DFT results

With r²SCAN, we obtain for Ca2BiVO6 (Cmc21) a number of electrons in occupied 6s states per Bi atom of 1.7, a centroid of the occupied Bi 6s PDOS (E_VBM = 0) of -7.88 eV, a number of electrons in occupied 6p states per Bi atom of 1.4, a centroid of the occupied Bi 6p PDOS (E_VBM = 0) of -3.16 eV, a number of electrons in occupied 3d states per V atom of 3.0 and a centroid of the occupied V 3d PDOS (E_VBM = 0) of -3.79 eV.

With r²SCAN, we obtain for ScPd4In (C2/m) a number of electrons in occupied 3d states per Sc atom of 1.7, an occupied Sc 3d band centre relative to EF of -2.70 eV, a number of electrons in occupied 4d states per Pd atom of 9.4, an occupied Pd 4d band centre relative to EF of -2.93 eV, a number of electrons in occupied 5s states per In atom of 1.1 and an occupied In 5s band centre relative to EF of -6.44 eV.

With r²SCAN, we obtain for La2Au3Al4Sb (P-4m2) a number of electrons in occupied 3p states per Al atom of 2.2, an occupied Al 3p band centre relative to EF of -3.33 eV, a number of electrons in occupied 5s states per Sb atom of 1.5, an occupied Sb 5s band centre relative to EF of -10.18 eV, a number of electrons in occupied 5p states per Sb atom of 3.4 and an occupied Sb 5p band centre relative to EF of -4.29 eV.

With r²SCAN, we obtain for Ca7In3N2 (Cmmm) a number of electrons in occupied 5s states per In atom of 1.5, an occupied In 5s band centre relative to EF of -5.11 eV, a number of electrons in occupied 5p states per In atom of 3.1, an occupied In 5p band centre relative to EF of -1.04 eV, a number of electrons in occupied 2p states per N atom of 4.9 and an occupied N 2p band centre relative to EF of -1.86 eV.